Simulation summary

compound & functional & remark & result \\
\hline
KDyS$_2$ (10$\bar{1}$4) [R$\bar{3}$m]/GeTe (100) [Fm$\bar{3}$m] & r²SCAN+rVV10 & - & work of separation per unit area 0.650 J/m^2; closest atomic contact across the interface 2.51 angstrom; dipole-induced potential shift at the interface -1.14 eV \\
Zr$_3$Al$_3$C$_5$ (0001) [P6$_3$/mmc]/K$_2$HgO$_2$ (101) [I4/mmm] & r²SCAN+rVV10 & - & closest atomic contact across the interface 1.69 angstrom; dipole-induced potential shift at the interface 1.83 eV \\
Ti on top of BP (110) & r2SCAN & - & energy per unit interface area -0.204 J/m^2 \\
Zr$_2$InN (0001) [P6$_3$/mmc]/Ba$_4$Sb$_2$O (001) [I4/mmm] contact & r²SCAN+rVV10 with HSE06 band edges & this method failed a lab check: a barrier's change between two metals on one substrate & n-type SBH -0.231 eV; p-type SBH 1.19 eV \\
SrTiO$_3$ (110) [Pm$\bar{3}$m]/InGaO$_3$ (11$\bar{2}$0) [P6$_3$/mmc] & r²SCAN+rVV10 & - & work of separation per unit area 1.55 J/m^2; closest atomic contact across the interface 1.91 angstrom; dipole-induced potential shift at the interface 0.502 eV \\
NbN (10$\bar{1}$1) [P$\bar{6}$m2]/Ag$_2$BaS$_2$ (0001) [P$\bar{3}$m1] contact & r²SCAN+rVV10 with HSE06 band edges & this method failed a lab check: a barrier's change between two metals on one substrate & n-type SBH -0.0765 eV; p-type SBH 2.06 eV \\
BaAg$_2$ (011) [Imma]/Au (110) [Fm$\bar{3}$m], fit 3 & r²SCAN+rVV10 & - & work of separation per unit area 1.96 J/m^2; closest atomic contact across the interface 2.75 angstrom; ΔΦ (film relative to the substrate) -2.77 eV \\
YSi$_2$ (001) [I4$_1$/amd]/BaMg$_2$P$_2$ (10$\bar{1}$1) [P$\bar{3}$m1] contact & r²SCAN+rVV10 with HSE06 band edges & this method failed a lab check: a barrier's change between two metals on one substrate & n-type SBH 0.404 eV; p-type SBH 1.35 eV \\
forsterite (Mg$_2$SiO$_4$) & an estimate of the branch point (r²SCAN) & - & branch-point energy relative to the valence band maximum 4.16 eV \\
Ca$_2$Ge (011) [Pnma]/CuI (110) [F$\bar{4}$3m] & r²SCAN+rVV10 & - & work of separation per unit area 1.31 J/m^2; closest atomic contact across the interface 2.33 angstrom; dipole-induced potential shift at the interface -1.66 eV \\
Bi(0001) on ZnO(11−20) (wurtzite structure) & r²SCAN+rVV10 & - & interfacial spacing d 2.39 angstrom \\
BaSiF$_6$ (10$\bar{1}$0) [R$\bar{3}$m]/BiVO$_4$ (010) [C2/c] & r²SCAN+rVV10 & - & work of separation per unit area 0.509 J/m^2; closest atomic contact across the interface 2.58 angstrom; dipole-induced potential shift at the interface -0.231 eV \\